First-principles data

At the r2SCAN level, a hafnium monovacancy complexed with an interstitial lithium atom (V_Hf–Li_i) in monoclinic HfO2 (q = -1) (remark: such values missed their lab check) shows an O 1s binding energy shift relative to defect-free bulk in the initial-state approximation (single atom 1.9 Å from the defect centre) of -0.85 eV, an O 1s binding energy shift relative to defect-free bulk in the initial-state approximation (single atom 2.0 Å from the defect centre) of -0.84 eV, an O 1s binding energy shift relative to defect-free bulk in the initial-state approximation (single atom 2.1 Å from the defect centre) of 1.49 eV, an O 1s binding energy shift relative to defect-free bulk in the initial-state approximation (single atom 2.2 Å from the defect centre) of -0.67 eV, an O 1s binding energy shift relative to defect-free bulk in the initial-state approximation (single atom 2.3 Å from the defect centre) of 1.93 eV and an O 1s binding energy shift relative to defect-free bulk in the initial-state approximation (single atom 2.5 Å from the defect centre) of -0.55 eV.
According to r2SCAN+rVV10, the reaction S (adatom) + Ge (top layer) → S (top layer) + Ge (adatom) (an adatom's exchange into the top layer) on clean Ge(001)-2×1 (2.56 nm² cell) (remark: not checked against measurements) has an E_act of 1.16 eV and an Ea,rev (from an intermediate) of 0.72 eV.
At the LAK on r2SCAN geometries level, a Zn atom (bonded to 4 O; 4.00 Å from the defect) at interstitial H (charge +1; as a hydroxyl; nearest metals In at 2.6 Å, In at 2.7 Å, In at 2.8 Å, In at 2.9 Å and Ga at 3.1 Å) in a-InGaZnO (In:Ga:Zn = 4:2:3) (remark: such values missed their lab check; a learned potential made the glass) shows a ⁶⁷Zn C_Q of 32.6 MHz.
At the rev-vdW-DF2 level, the elementary step cyclo[C(CH3)CH(O)CHCHCH]* + O* -> cyclo[C(CH3)CH(O)CHCCH]* + OH* on the Ir(100) surface (remark: not checked against measurements) shows a reaction energy relative to isolated adsorbed species, without coadsorbate interactions of 0.24 eV.